Calculated properties

At the r²SCAN+rVV10 level, GeAsTe glass (atomic ratio Ge:As:Te = 15:16:69) (remark: a learned potential made the glass; this method failed its lab check; its conductivities tend to be low) shows a kAF (T = 300 K) of 0.128 W/(m K) and a thermal diffusivity (300 K) of 0.109 mm²/s.

At the r²SCAN+rVV10 level, Si–Al–O–N glass (30.8 at.% Si, 11.4 at.% Al, 15.6 at.% O and 42.2 at.% N) (remark: a learned potential made the glass; this method failed its lab check; its conductivities tend to be low) shows a kAF (T = 300 K) of 1.39 W/(m K) and a thermal diffusivity (300 K) of 0.643 mm²/s.

According to r²SCAN+rVV10, Y–Hf–Ti–O glass (19.8 at.% Y, 12.5 at.% Hf, 4.4 at.% Ti and 63.4 at.% O) (remark: a learned potential made the glass; this method failed its lab check; its conductivities tend to be low) has a kAF (T = 300 K) of 0.866 W/(m K) and a thermal diffusivity (300 K) of 0.355 mm²/s.

At the r²SCAN+rVV10 level, GeAsSbSe glass (atomic ratio Ge:As:Sb:Se = 12:23:25:40) (remark: a learned potential made the glass; this method failed its lab check; its conductivities tend to be low) shows a kAF (T = 300 K) of 0.150 W/(m K) and a thermal diffusivity (300 K) of 0.111 mm²/s.

According to r²SCAN+rVV10, Si–O–Ca–Mg–Na–Li glass (21.2 at.% Si, 57.9 at.% O, 6.7 at.% Ca, 3.6 at.% Mg, 8.1 at.% Na and 2.4 at.% Li) (remark: a learned potential made the glass; this method failed its lab check; its conductivities tend to be low) has a kAF (T = 300 K) of 0.831 W/(m K) and a thermal diffusivity (300 K) of 0.405 mm²/s.

According to r²SCAN+rVV10, Si–Li–O glass (32.5 at.% Si, 1.7 at.% Li and 65.8 at.% O) (remark: a learned potential made the glass; this method failed its lab check; its conductivities tend to be low) has a kAF (T = 300 K) of 0.965 W/(m K) and a thermal diffusivity (300 K) of 0.575 mm²/s.

At the r²SCAN+rVV10 level, GeSe glass (atomic ratio Ge:Se = 6:94) (remark: a learned potential made the glass; this method failed its lab check; its conductivities tend to be low) shows a kAF (T = 300 K) of 0.126 W/(m K) and a thermal diffusivity (300 K) of 0.101 mm²/s.

At the r²SCAN+rVV10 level, AsTeSe3 glass (remark: a learned potential made the glass; this method failed its lab check; its conductivities tend to be low) shows a kAF (T = 300 K) of 0.143 W/(m K) and a thermal diffusivity (300 K) of 0.111 mm²/s.

At the r²SCAN+rVV10 level, SiN:H glass (69 at.% Si, 11 at.% N and 20 at.% H, ρ = 2.355 g/cm³) (remark: a learned potential made the glass; this method failed its lab check; its conductivities tend to be low) shows a kAF (T = 300 K) of 0.675 W/(m K) and a thermal diffusivity (300 K) of 0.367 mm²/s.

At the r²SCAN+rVV10 level, amorphous Si71Ba19P10 oxide (remark: a learned potential made the glass; this method failed its lab check; its conductivities tend to be low) shows a kAF (T = 300 K) of 0.673 W/(m K) and a thermal diffusivity (300 K) of 0.380 mm²/s.

According to r²SCAN+rVV10, SiN:H glass (48 at.% Si, 47 at.% N and 5 at.% H, ρ = 2.860 g/cm³) (remark: a learned potential made the glass; this method failed its lab check; its conductivities tend to be low) has a kAF (T = 300 K) of 1.22 W/(m K) and a thermal diffusivity (300 K) of 0.600 mm²/s.

According to r²SCAN+rVV10, amorphous Si39Se50Te11 (remark: a learned potential made the glass; this method failed its lab check; its conductivities tend to be low) has a kAF (T = 300 K) of 0.157 W/(m K) and a thermal diffusivity (300 K) of 0.133 mm²/s.